compound & space group & functional & result \\
\hline
KWO$_{2}$F$_{3}$ & Imma, no. 74 & r2SCAN meta-GGA & avg. Bader charge (K) 0.93 e; avg. Bader charge (W) 3.15 e; avg. Bader charge (O) -0.95 e; avg. Bader charge (F) -0.72 e \\
Cu3Ge & Pm-3m & r2SCAN meta-GGA & avg. Bader charge (Cu) 0.04 e; avg. Bader charge (Ge) -0.11 e \\
HfPdPt$_{2}$ & P4/mmm, no. 123 & r2SCAN meta-GGA & avg. Bader charge (Hf) 1.97 e; avg. Bader charge (Pd) -0.36 e; avg. Bader charge (Pt) -0.80 e \\
SrY2RhO6 & P21/c & r2SCAN meta-GGA & avg. Bader charge (Sr) 1.57 e; avg. Bader charge (Y) 2.22 e; avg. Bader charge (Rh) 1.63 e; avg. Bader charge (O) -1.27 e \\
BaAg$_{8}$Se$_{6}$ & R-3, no. 148 & r2SCAN+rVV10 & avg. Bader charge (Ag) 0.26 e; avg. Bader charge (Ba) 1.44 e; avg. Bader charge (Se) -0.59 e \\
Rb$_{3}$AlF$_{6}$ & C2/m, no. 12 & r2SCAN meta-GGA & avg. Bader charge (Rb) 0.91 e; avg. Bader charge (Al) 2.63 e; avg. Bader charge (F) -0.89 e \\
Y$_{4}$Pd$_{12}$Si & Im-3m, no. 229 & r2SCAN meta-GGA & avg. Bader charge (Y) 1.78 e; avg. Bader charge (Pd) -0.69 e; avg. Bader charge (Si) 1.18 e \\
Na5H29I2O24 & P-1 & r2SCAN+rVV10 & avg. Bader charge (Na) 0.90 e; avg. Bader charge (H) 0.62 e; avg. Bader charge (I) 3.55 e; avg. Bader charge (O) -1.23 e \\
FeNiRh$_{2}$ & I-4m2, no. 119 & r2SCAN meta-GGA & avg. Bader charge (Fe) 0.67 e; avg. Bader charge (Ni) 0.04 e; avg. Bader charge (Rh) -0.36 e \\
La$_{2}$Mg$_{4}$CoPd & Amm2, no. 38 & r2SCAN meta-GGA & avg. Bader charge (La) 1.08 e; avg. Bader charge (Mg) 0.93 e; avg. Bader charge (Co) -2.88 e; avg. Bader charge (Pd) -3.01 e \\
RbNiCr$_{2}$O$_{8}$ & P-3, no. 147 & r2SCAN+U & avg. Bader charge (Rb) 0.91 e; avg. Bader charge (Ni) 1.59 e; avg. Bader charge (Cr) 2.20 e; avg. Bader charge (O) -0.86 e \\
HfNb$_{3}$O$_{6}$ & R-3, no. 148 & r2SCAN meta-GGA & avg. Bader charge (Hf) 2.69 e; avg. Bader charge (Nb) 1.72 e; avg. Bader charge (O) -1.31 e \\
BaSrAuSb & F-43m, no. 216 & r2SCAN+rVV10 & avg. Bader charge (Ba) 1.26 e; avg. Bader charge (Sr) 1.42 e; avg. Bader charge (Au) -1.06 e; avg. Bader charge (Sb) -1.62 e \\
PdAgZn4 & Cmmm & r2SCAN meta-GGA & avg. Bader charge (Pd) -0.62 e; avg. Bader charge (Ag) -0.28 e; avg. Bader charge (Zn) 0.22 e \\
KNaCeBr$_{6}$ & P4$_{2}$nm, no. 102 & r2SCAN+rVV10 & avg. Bader charge (K) 0.85 e; avg. Bader charge (Na) 0.88 e; avg. Bader charge (Ce) 2.07 e; avg. Bader charge (Br) -0.63 e \\
La$_{8}$Ir$_{5}$Pd & I-4, no. 82 & r2SCAN meta-GGA & avg. Bader charge (La) 1.34 e; avg. Bader charge (Ir) -1.86 e; avg. Bader charge (Pd) -1.42 e \\